DFT results

We ran LAK on r²SCAN geometries on an In atom (bonded to 5 O; 3.94 Å from the defect) at an O vacancy holding two H (charge 0; as two H on metals; the missing O was bonded to 3 Zn; nearest metals Zn at 1.6 Å, Zn at 2.1 Å, Zn at 2.3 Å, Zn at 3.1 Å and In at 3.7 Å) in amorphous phase of InGaZnO₄ (270 K/ps quench) (remark: such values missed their lab check, which had only other elements; a learned potential made the glass) and found that its quadrupole coupling C_Q of ¹¹⁵In is 282 MHz.